r²SCAN ΔSCF on r²SCAN+rVV10 geometries gives an N atom (bonded to 2 C and Ta; one of 2 alike) of intact adsorbed Ta(NMe2)5 on uncovered (0001) face of ruthenium (coverage 0.99 per nm²) (remark: not checked against measurements; at best metastable, as a reacted form is lower) an initial-state part of the N 1s shift (relative to N bonded to 2 C and Ta in gaseous Ta(NMe2)5, a mean over 5 such atoms, after adding the adsorbate-free surface's work function) of 1.71 eV.
PBEsol ΔSCF on HSE06 geometries predicts that an N atom (bonded to 4 Ga at 1.91 to 2.00 Å; 2.0 Å from the defect's centre; 1.5 Å into the GaN from the interface at the Ga face (0001) of GaN) at a Ga dangling bond (backed by three N) (charge 0; spin moment 1 μB; 0.7 Å into the GaN from the interface at the Ga face (0001) of GaN) in a stack of HfO₂-covered GaN(0001) (remark: atoms' shifts narrowly missed their lab check; one small model of the interface) has an initial-state contribution to the N 1s core-level shift relative to the mean line position inside defect-free GaN of 0.07 eV and a N 1s final-state shift vs. the average peak position in the interior of the pristine GaN of -0.10 eV.